Calculated properties

Compound	Symmetry	Method	Result
La6Sn2BiSe3	C2/m, no. 12	r²SCAN+rVV10	states at the Fermi level per eV per atom of its element (La 5d) 0.35; states at the Fermi level per eV per atom of its element (La 4f) 0.056; states at the Fermi level per eV per atom of its element (Sn 5s) 0.001; states at the Fermi level per eV per atom of its element (Sn 5p) 0.17; states at the Fermi level per eV per atom of its element (Bi 6s) 0.001; states at the Fermi level per eV per atom of its element (Bi 6p) 0.075
FePd5Au2	I4/mmm, no. 139	r2SCAN	states at the Fermi level per eV per atom of its element (Fe 3d) 1.34; states at the Fermi level per eV per atom of its element (Pd 4d) 0.61; states at the Fermi level per eV per atom of its element (Au 5d) 0.12
Ti3VSe8	R-3m, no. 166	r²SCAN+rVV10	states at the Fermi level per eV per atom of its element (Ti 3d) 0.32; states at the Fermi level per eV per atom of its element (V 3d) 1.41; states at the Fermi level per eV per atom of its element (Se 4p) 0.18
Sr7Pt3	Pnma, no. 62	r2SCAN	states at the Fermi level per eV per atom of its element (Sr 4d) 0.44; states at the Fermi level per eV per atom of its element (Pt 5d) 0.078
ScCoAl4	Cmcm	r2SCAN	states at the Fermi level per eV per atom of its element (Sc 3d) 0.52; states at the Fermi level per eV per atom of its element (Co 3d) 0.58; states at the Fermi level per eV per atom of its element (Al 3p) 0.19
BaPt2Ge	Pmmn, no. 59	r2SCAN	states at the Fermi level per eV per atom of its element (Ba 5d) 0.34; states at the Fermi level per eV per atom of its element (Pt 5d) 0.20; states at the Fermi level per eV per atom of its element (Ge 4s) 0.047; states at the Fermi level per eV per atom of its element (Ge 4p) 0.27
Ba3In11	Immm	r2SCAN	states at the Fermi level per eV per atom of its element (Ba 5d) 0.44; states at the Fermi level per eV per atom of its element (In 5s) 0.087; states at the Fermi level per eV per atom of its element (In 5p) 0.30
Pt7InSn2Bi2	I4/mmm	r2SCAN	states at the Fermi level per eV per atom of its element (Pt 5d) 0.38; states at the Fermi level per eV per atom of its element (In 5s) 0.21; states at the Fermi level per eV per atom of its element (In 5p) 0.20; states at the Fermi level per eV per atom of its element (Sn 5s) 0.062; states at the Fermi level per eV per atom of its element (Sn 5p) 0.46; states at the Fermi level per eV per atom of its element (Bi 6s) 0.053